Computed values

Zn3Ge2Se4S3 [C2221] by DFT (r2SCAN) -> volumetric mass density 4.41 g/cm³, formation energy with respect to competing phases 45 meV atom⁻¹, E_coh 3.20 eV per atom